Simulation summary

zinc-blende boron phosphide, vanadium replacing B by DFT-r2SCAN → Bader charge of the V atom (defect charge +1) 1.19 e, Bader charge of the V atom (defect charge 0) 1.12 e